Computed values

Q: What does r2SCAN with semicore states give for a Ga atom (bonded to 4 O at 1.79 to 1.91 Å) in amorphous InGaZnO4 (cooled at 3 K/ps) (defect-free, quenched sample 2) (remark: such values missed their lab check; a learned potential made the glass; the sign means little, as η is near 1)?
A: The quadrupole coupling C_Q of ⁷¹Ga is 13.5 MHz.

Q: What does HSE06 on r2SCAN geometries give for a Ga atom (bonded to 5 O; 2.62 Å from the defect) at interstitial H (charge +1; as a hydroxyl; nearest metals Ga at 2.5 Å, Ga at 2.6 Å, Ga at 2.6 Å, Ga at 3.2 Å and Ga at 3.3 Å) in Ga2O3 in the amorphous phase (remark: such values missed their lab check; a learned potential made the glass)?
A: The quadrupole coupling C_Q of ⁷¹Ga is 21.1 MHz.

Task: estimate the LAK on r2SCAN geometries result for a Ga atom (bonded to 4 O; 3.00 Å from the defect) at an O vacancy holding one H (charge +1; as H on metal; the missing O was bonded to 1 In and 2 Zn; nearest metals Zn at 1.8 Å, In at 2.0 Å, Zn at 3.0 Å, Zn at 3.1 Å and Ga at 3.1 Å) in amorphous 1:1:4 indium-gallium-zinc oxide (remark: such values missed their lab check; a learned potential made the glass).
Answer: quadrupole coupling C_Q of ⁷¹Ga 21.8 MHz

Task: estimate the LAK on r2SCAN geometries result for a Ga atom (bonded to 4 O; 3.44 Å from the defect) at an O vacancy holding one H (charge -1; as H on metal; the missing O was bonded to 2 In and 1 Ga; nearest metals In at 1.4 Å, In at 1.9 Å, Ga at 2.2 Å, In at 3.4 Å and In at 3.4 Å) in amorphous In-Ga-O with In:Ga = 2:1 (remark: such values missed their lab check; a learned potential made the glass; metals trap two of the electrons, and in HSE06 such forms are almost never as stable as charge +1).
Answer: quadrupole coupling C_Q of ⁷¹Ga -14.0 MHz

Task: estimate the HSE06 on r2SCAN geometries result for a Ga atom (bonded to 4 O; 3.75 Å from the defect) at an O vacancy holding two H (charge 0; as two H on metals; the missing O was bonded to 4 In; nearest metals In at 1.9 Å, In at 2.4 Å, In at 2.6 Å, In at 3.5 Å and In at 3.6 Å) in amorphous 2:1:1 indium-gallium-zinc oxide (remark: such values missed their lab check; a learned potential made the glass; includes a lasting rearrangement of the glass).
Answer: quadrupole coupling C_Q of ⁷¹Ga 22.3 MHz

Task: estimate the r2SCAN with semicore states result for a Ga atom (bonded to 5 O at 1.87 to 2.15 Å) in amorphous In-Ga-Zn oxide (In:Ga:Zn = 1:4:1) (defect-free, quenched sample 1) (remark: such values missed their lab check; a learned potential made the glass).
Answer: quadrupole coupling C_Q of ⁷¹Ga 16.2 MHz

Q: What does LAK on r2SCAN geometries give for a Ga atom (bonded to 4 O; 2.81 Å from the defect) at interstitial H (charge -1; as H on metal; nearest metals In at 1.9 Å, In at 2.0 Å, Ga at 2.8 Å, In at 3.0 Å and In at 3.1 Å) in amorphous In-Ga-Zn oxide (In:Ga:Zn = 4:1:1) (remark: such values missed their lab check; a learned potential made the glass; usually not the lowest form at this charge)?
A: The quadrupole coupling C_Q of ⁷¹Ga is 22.7 MHz.

Q: What does HSE06 on r2SCAN geometries give for a Ga atom (bonded to 4 O at 1.80 to 1.87 Å) in amorphous In-Ga-Zn oxide (In:Ga:Zn = 3:1:2) (defect-free, quenched sample 1) (remark: such values missed their lab check; a learned potential made the glass)?
A: The quadrupole coupling C_Q of ⁷¹Ga is -17.6 MHz.